Simulation summary

monoclinic HfO2 [P2_1/c], Ca_Hf-S_O pair, charge 0, on the O site with 3 Hf at 2.04 to 2.14 Å | r2SCAN | QTAIM charge of a single Hf atom 4.7 Å away from the defect centre: 2.64 e